HSE06 predicts that U2Co3Si [P63/mmc] (+3.6% biaxial strain in the (0001) plane) has a calculated band-gap energy of 0.0 eV.

DD-r2SCANH predicts that ZnCuRbS2 [Cmme, #67] has a calculated band-gap energy of 3.8 eV.

HSE06+D3 gives Kr [Fm-3m, #225] a calculated band-gap energy of 8.6 eV. In the lab, Kr (solid) shows a band gap of 11.6 eV (direct).

HSE06+D3(BJ) predicts that SnTi2Hf2S10 [C2/m, #12] ((100) in-plane biaxial strain of +0.8%) has a calculated band-gap energy of 1.2 eV.

TASK predicts that NiMo7 [Im-3m, #229] has a calculated band-gap energy of 0.0 eV.

evGW@r2SCAN predicts that Ge2Sb4SeTe7 [Pm] (+1.12% shear strain between [010] and [001]) (remark: doubtful) has a calculated band-gap energy of 0.4 eV.

AM05 predicts that Al6CuIr2Pt3 [Cmmm, #65] (keeping the Pt3Ni2CuAl6 lattice) has a calculated band-gap energy of 0.0 eV.

r2SCAN0 gives C5FeO5 [C2/c, #15] (P = 3 GPa) a calculated band-gap energy of 5.7 eV.